DFT results

optB88-vdW predicts that rhombohedral CuGaTe2 (space group R3m, No. 160) has a formation energy of -0.05 eV atom⁻¹. Measurements on CuGaTe2 (I-42d) find a formation enthalpy of -168.2 kJ/mol, or -0.4358 eV/atom.

optB88-vdW gives trigonal In3GaTe2Se2 (space group P3m1, No. 156) (remark: doubtful: it includes the strain energy of another functional's geometry) a formation energy of -0.41 eV atom⁻¹.

optB88-vdW gives tetragonal TaN (space group I4_1md, No. 109) (remark: doubtful: it includes the strain energy of another functional's geometry) a formation energy of -1.31 eV atom⁻¹. Experimentally, TaN (phase not stated) has a formation enthalpy of -243.3 kJ/mol (298 K).

r2SCAN meta-GGA gives hexagonal NiAg (space group P-6m2, No. 187) (remark: doubtful: it includes the strain energy of another functional's geometry) a formation energy of 0.34 eV atom⁻¹.